Simulation summary

According to DFT (LDA), charge-compensated La/Ga co-doped polar orthorhombic Hf0.5Zr0.5O2 (Pca2_1) with La on 3.12% and Ga on 3.12% of cation sites and vacancies on 1.56% of O sites (stress-free, one quasi-random Hf15Zr15LaGaO63 cell, single domain, axis 1 the long one and 3 along the polarization as counted from fluorite) (remark: not checked against measurements) has an e33 piezoelectric coefficient of -1.87 C/m2, an e31 piezoelectric coefficient of -1.19 C/m2, an e32 piezoelectric coefficient of -1.67 C/m2, an e15 piezoelectric coefficient of -0.13 C/m2 and an e24 piezoelectric coefficient of 0.57 C/m2.
At the r2SCAN+rVV10 level, vacancy-compensated Gd-doped Pca2₁ ZrO2, Gd on 6.25% of cation sites and vacancies on 1.56% of O sites ((111) film at -1% biaxial strain, one quasi-random Zr30Gd2O63 cell, single domain, axis 1 the long one and 3 along the polarization as counted from fluorite) (remark: not checked against measurements; functionals disagree widely) shows an e33 piezoelectric coefficient of -1.35 C/m2.
At the DFT-r2SCAN level, polar orthorhombic (Pca21) Hf0.5Zr0.5O2 with Ba on 3.12% of the cation sites and compensating vacancies on 1.56% of the O sites ((111) film at 0% biaxial strain, one quasi-random Zr16Hf15BaO63 cell, single domain, axis 1 the long one and 3 along the polarization as counted from fluorite) (remark: not checked against measurements) shows an e33 piezoelectric coefficient of -1.37 C/m2, an e31 piezoelectric coefficient of -1.85 C/m2, an e32 piezoelectric coefficient of -1.79 C/m2, an e15 piezoelectric coefficient of -0.31 C/m2 and an e24 piezoelectric coefficient of 0.59 C/m2.
At the DFT-HSE06 level, wurtzite Zn0.67Mg0.33O with tin substituted on 2.08% of cation sites and a compensating cation-vacancy concentration of 2.08% of cation sites (stress-free, one quasi-random Zn30Mg16SnO48 cell, single domain) (remark: not checked against measurements; linear only in small strains; functionals disagree widely) shows an e33 piezoelectric coefficient of 1.69 C/m2.
According to r2SCAN+rVV10, Si,Ti-codoped polar orthorhombic HfO2 (Pca2₁) with 3.12% Si and 3.12% Ti on the cation sites (stress-free, one quasi-random Hf30SiTiO64 cell, single domain, axis 1 the long one and 3 along the polarization as counted from fluorite) (remark: not checked against measurements) has an e33 piezoelectric coefficient of -1.79 C/m2, an e31 piezoelectric coefficient of -2.76 C/m2, an e32 piezoelectric coefficient of -1.89 C/m2, an e15 piezoelectric coefficient of -0.58 C/m2 and an e24 piezoelectric coefficient of 0.77 C/m2.
According to DFT-PBEsol, wurtzite GaN doped with 25% Sc on the cation sites (stress-free, one quasi-random Ga36Sc12N48 cell, single domain) (remark: not checked against measurements) has an e33 piezoelectric coefficient of 1.48 C/m2, an e31 piezoelectric coefficient of -0.51 C/m2, an e15 piezoelectric coefficient of -0.26 C/m2 and an effective piezoelectric stress coefficient e31,f of a clamped film of -1.18 C/m2.
According to r2SCAN+rVV10, polar o-phase ZrO2 (Pca2_1) doped with Y on 6.25% of cation sites, with 1.56% of the O sites vacant for charge compensation and a further 3.12% vacant uncompensated (stress-free, one quasi-random Zr30Y2O61 cell, single domain, axis 1 the long one and 3 along the polarization as counted from fluorite) (remark: not checked against measurements) has an e33 piezoelectric coefficient of -1.70 C/m2, an e31 piezoelectric coefficient of -1.02 C/m2, an e32 piezoelectric coefficient of -1.56 C/m2, an e15 piezoelectric coefficient of -0.12 C/m2 and an e24 piezoelectric coefficient of 0.71 C/m2.
At the DFT (LDA) level, wurtzite ZnO with Na on 4.17% of the cation sites and Y on 4.17% of the cation sites (stress-free, one quasi-random Zn44Na2Y2O48 cell, single domain) (remark: not checked against measurements) shows an e33 piezoelectric coefficient of 1.54 C/m2, an e31 piezoelectric coefficient of -0.69 C/m2, an e15 piezoelectric coefficient of -0.51 C/m2 and an effective piezoelectric stress coefficient e31,f of a clamped film of -1.61 C/m2.
According to DFT-r2SCAN, HfO2:Ti (Pca2₁, Ti on 6.25% of cation sites) ((001) film at 0% biaxial strain, one quasi-random Hf30Ti2O64 cell, single domain, axis 1 the long one and 3 along the polarization as counted from fluorite) (remark: not checked against measurements) has an e33 piezoelectric coefficient of -1.64 C/m2, an e31 piezoelectric coefficient of -2.83 C/m2, an e32 piezoelectric coefficient of -1.95 C/m2, an e15 piezoelectric coefficient of -0.52 C/m2 and an e24 piezoelectric coefficient of 0.57 C/m2.
At the DFT-HSE06 level, vacancy-compensated Ga-doped Pca2₁ ZrO2, Ga on 6.25% of cation sites and vacancies on 1.56% of O sites (stress-free, one quasi-random Zr30Ga2O63 cell, single domain, axis 1 the long one and 3 along the polarization as counted from fluorite) (remark: not checked against measurements) shows an e33 piezoelectric coefficient of -1.04 C/m2, an e31 piezoelectric coefficient of -1.63 C/m2, an e32 piezoelectric coefficient of -1.79 C/m2, an e15 piezoelectric coefficient of -0.29 C/m2 and an e24 piezoelectric coefficient of 0.90 C/m2.
At the r2SCAN+rVV10 level, Zn-Ti co-doped wurtzite AlN with 8.33% Zn and 8.33% Ti on the cation sites ((0001) film at -1% biaxial strain, one quasi-random Al40Zn4Ti4N48 cell, single domain) (remark: not checked against measurements) shows an e33 piezoelectric coefficient of 1.51 C/m2, an e31 piezoelectric coefficient of -0.65 C/m2, an e15 piezoelectric coefficient of -0.33 C/m2 and an effective piezoelectric stress coefficient e31,f of a clamped film of -1.15 C/m2.
According to DFT-HSE06, wurtzite Ga0.75Sc0.25N doped with 12.5% Gd on the cation sites (stress-free, one quasi-random Ga30Sc12Gd6N48 cell, single domain) (remark: not checked against measurements) has an e33 piezoelectric coefficient of 2.01 C/m2, an e31 piezoelectric coefficient of -0.58 C/m2, an e15 piezoelectric coefficient of -0.24 C/m2 and an effective piezoelectric stress coefficient e31,f of a clamped film of -1.73 C/m2.
At the DFT (LDA) level, the polar o-phase of HfO2 (Pca2₁) ((011) film at 0% biaxial strain, single domain, axis 1 the long one and 3 along the polarization as counted from fluorite) (remark: not checked against measurements) shows an e33 piezoelectric coefficient of -1.47 C/m2, an e31 piezoelectric coefficient of -1.26 C/m2, an e32 piezoelectric coefficient of -1.36 C/m2, an e15 piezoelectric coefficient of -0.16 C/m2 and an e24 piezoelectric coefficient of 0.71 C/m2.
At the DFT-HSE06 level, vacancy-compensated Dy-doped Pca2₁ Hf0.5Zr0.5O2, Dy on 6.25% of cation sites and vacancies on 1.56% of O sites (stress-free, one quasi-random Hf15Zr15Dy2O63 cell, single domain, axis 1 the long one and 3 along the polarization as counted from fluorite) (remark: not checked against measurements) shows an e33 piezoelectric coefficient of -1.22 C/m2, an e31 piezoelectric coefficient of -1.62 C/m2, an e32 piezoelectric coefficient of -1.50 C/m2, an e15 piezoelectric coefficient of -0.26 C/m2 and an e24 piezoelectric coefficient of 0.56 C/m2.
According to DFT (LDA), wurtzite Al0.67Sc0.33N with Y on 16.7% of the cation sites ((0001) film at -2% biaxial strain, one quasi-random Al24Sc16Y8N48 cell, single domain) (remark: not checked against measurements) has an e33 piezoelectric coefficient of 2.66 C/m2, an e31 piezoelectric coefficient of -0.87 C/m2, an e15 piezoelectric coefficient of -0.39 C/m2 and an effective piezoelectric stress coefficient e31,f of a clamped film of -2.93 C/m2.
At the DFT-r2SCAN level, vacancy-compensated Mg-doped Pca2₁ ZrO2, Mg on 3.12% of cation sites and vacancies on 1.56% of O sites (stress-free, one quasi-random Zr31MgO63 cell, single domain, axis 1 the long one and 3 along the polarization as counted from fluorite) (remark: not checked against measurements) shows an e33 piezoelectric coefficient of -1.31 C/m2, an e31 piezoelectric coefficient of -1.79 C/m2, an e32 piezoelectric coefficient of -1.84 C/m2, an e15 piezoelectric coefficient of -0.29 C/m2 and an e24 piezoelectric coefficient of 0.70 C/m2.
At the DFT-PBEsol level, Mg-Si co-doped wurtzite GaN with 16.7% Mg and 16.7% Si on the cation sites (stress-free, one quasi-random Ga32Mg8Si8N48 cell, single domain) (remark: not checked against measurements) shows an e33 piezoelectric coefficient of 0.90 C/m2, an e31 piezoelectric coefficient of -0.45 C/m2, an e15 piezoelectric coefficient of -0.30 C/m2 and an effective piezoelectric stress coefficient e31,f of a clamped film of -0.70 C/m2.
At the DFT-HSE06 level, vacancy-compensated Be-doped Pca2₁ ZrO2, Be on 9.38% of cation sites and vacancies on 4.69% of O sites (stress-free, one quasi-random Zr29Be3O61 cell, single domain, axis 1 the long one and 3 along the polarization as counted from fluorite) (remark: not checked against measurements; a more distorted form of the stress-free polar phase is lower) shows an e33 piezoelectric coefficient of 0.00 C/m2, an e31 piezoelectric coefficient of -0.44 C/m2, an e32 piezoelectric coefficient of -0.46 C/m2, an e15 piezoelectric coefficient of 0.01 C/m2 and an e24 piezoelectric coefficient of 0.55 C/m2.
At the DFT-PBEsol level, polar orthorhombic (Pca21) ZrO2 with Al on 6.25% of the cation sites, Sc on 6.25% of the cation sites and compensating vacancies on 3.12% of the O sites (stress-free, one quasi-random Zr28Al2Sc2O62 cell, single domain, axis 1 the long one and 3 along the polarization as counted from fluorite) (remark: not checked against measurements; a more distorted form of the stress-free polar phase is lower) shows an e33 piezoelectric coefficient of -1.83 C/m2, an e31 piezoelectric coefficient of -0.18 C/m2, an e32 piezoelectric coefficient of -1.50 C/m2, an e15 piezoelectric coefficient of 0.08 C/m2 and an e24 piezoelectric coefficient of 0.93 C/m2.
At the DFT (LDA) level, wurtzite ZnO doped with 33.3% Mg on the cation sites ((0001) film at +3% biaxial strain, one quasi-random Zn32Mg16O48 cell, single domain) (remark: not checked against measurements) shows an e33 piezoelectric coefficient of 2.21 C/m2, an e31 piezoelectric coefficient of -0.56 C/m2, an e15 piezoelectric coefficient of -0.37 C/m2 and an effective piezoelectric stress coefficient e31,f of a clamped film of -2.52 C/m2.
At the DFT-r2SCAN level, B4 Al0.83Sc0.17N with 2.08% cation deficiency and 2.08% nitrogen deficiency in the form of charge-compensating vacancies (stress-free, one quasi-random Al39Sc8N47 cell, single domain) shows an e33 piezoelectric coefficient of 1.99 C/m2, an e31 piezoelectric coefficient of -0.59 C/m2, an e15 piezoelectric coefficient of -0.26 C/m2 and an effective piezoelectric stress coefficient e31,f of a clamped film of -1.47 C/m2.
According to DFT-PBEsol, Ca-Ta co-doped wurtzite AlN with 8.33% Ca and 4.17% Ta on the cation sites (stress-free, one quasi-random Al42Ca4Ta2N48 cell, single domain) (remark: not checked against measurements) has an e33 piezoelectric coefficient of 1.77 C/m2, an e31 piezoelectric coefficient of -0.62 C/m2, an e15 piezoelectric coefficient of -0.35 C/m2 and an effective piezoelectric stress coefficient e31,f of a clamped film of -1.36 C/m2.
At the r2SCAN+rVV10 level, w-AlN ((0001) film at -1% biaxial strain, single domain) (remark: not checked against measurements) shows an e33 piezoelectric coefficient of 1.34 C/m2, an e31 piezoelectric coefficient of -0.66 C/m2, an e15 piezoelectric coefficient of -0.39 C/m2 and an effective piezoelectric stress coefficient e31,f of a clamped film of -1.01 C/m2.
At the DFT-HSE06 level, Y,Nb-codoped polar orthorhombic ZrO2 (Pca2₁) with 12.5% Y and 12.5% Nb on the cation sites (stress-free, one quasi-random Zr24Y4Nb4O64 cell, single domain, axis 1 the long one and 3 along the polarization as counted from fluorite) (remark: not checked against measurements) shows an e33 piezoelectric coefficient of -2.23 C/m2, an e31 piezoelectric coefficient of -3.55 C/m2, an e32 piezoelectric coefficient of -2.61 C/m2, an e15 piezoelectric coefficient of -0.51 C/m2 and an e24 piezoelectric coefficient of 0.68 C/m2.